Computed values

Calculations on CsLiPtBr₆ (#149) with r2SCAN+rVV10 yield a volume per atom of 34.6 Å³ per atom.
With DFT (r2SCAN), we obtain for Sr₂Mg₁₆Zn (#160) a product of resistivity and electron mean free path along the least favourable axis of 21.8 ×10⁻¹⁶ Ω m².